{"compound": "Si substituting for Al at the Σ3 (111)[1-10] symmetric tilt grain boundary in CsCl-type RuAl", "system": "one solute atom per 0.62 nm²", "method": "DFT-r2SCAN", "remark": "not checked against measurements", "min E_seg vs. substitutional solute in bulk RuAl (E_seg < 0: segregation favored) [eV]": 0.06}